Calculated properties

1. W2MoSi3 in P4/nmm, #129, (111) slab: DFT-r2SCAN work function 4.8 eV
2. Mn2Fe5 in P-1, (010) surface: DFT-r2SCAN work function 3.9 eV
3. Zr2Nb4Mn7 in R-3m, #166, (01-18) slab, NM calculation: DFT-PBEsol work function 4.1 eV
4. TcNi2B2 in Pmmm, #47, (112) slab, NM calculation: DFT-r2SCAN work function 5.1 eV
5. Sm2CrNiSi4 in Pmmn, (016) surface: DFT-r2SCAN work function 4.0 eV
6. Ti4MnInGaAl in Pmmm, #47, (101) slab: DFT-r2SCAN work function 4.0 eV
7. Na2ZnSn in Cmcm, #63, (100) slab: DFT-r2SCAN work function 2.6 eV
8. Mo6Co5Si7 in Cmcm, #63, (130) slab, NM calculation: DFT-r2SCAN work function 4.7 eV
9. VCr3Si8 in P4/mmm, #123, (113) slab: DFT-r2SCAN work function 4.5 eV
10. GaTi3N2 in P63/mmc, #194, (10-10) slab: DFT-r2SCAN work function 4.0 eV
11. cubic perovskite SrFeO3 in Pm-3m, (211) surface: DFT-r2SCAN work function 5.3 eV
12. VMn2C in Pnma, #62, (121) slab: DFT-r2SCAN work function 4.2 eV
13. L10 MnGa in P4/mmm, #123, (100) slab: DFT-r2SCAN work function 4.0 eV
14. RuOs2O6 in Pbcn, (310) surface: DFT-r2SCAN work function 5.8 eV
15. TlZn2AuO4 in R-3m, #166, (11-20) slab: DFT-r2SCAN work function 5.1 eV
16. LiPd2Al in I4/mmm, #139, (213) slab: DFT-r2SCAN work function 3.9 eV